Calculated properties

Fe2ScSbS5 (P1) by r2SCAN+rVV10 -> magnetic moment 0.00 μB/atom
ordered Cd0.5Zn0.5GeAsP (C2) by r2SCAN+rVV10 -> magnetic moment 0.00 μB/atom
lithium cobalt iron sulfide (Li4CoFeS4) (Pc) by DFT (r2SCAN) -> magnetic moment 0.00 μB/atom
europium tantalum sulfide (EuTa2S6) (P-1) by DFT (r2SCAN) (remark: the magnetic order is undecided) -> magnetic moment 0.00 μB/atom